Computed values

Q: What does r2SCAN ΔSCF on HSE06 geometries give for an O atom (bonded to 2 Si at 1.62 to 1.65 Å with an angle of 140°; 4.4 Å from the defect's centre; 0.6 Å into the amorphous SiO2 from the Si/SiO2 interface at the channel's lower face) at interstitial H (charge -1; 0.6 Å into the amorphous SiO2 from the SiO2/HfO2 interface nearest the channel's lower face) in a stack of film of HfO₂ on SiO₂-covered Si(110) (remark: atoms' shifts narrowly missed their lab check; one small model of the interface)?
A: The core-level O 1s binding-energy shift (relative to the same atom without the defect) is -0.16 eV.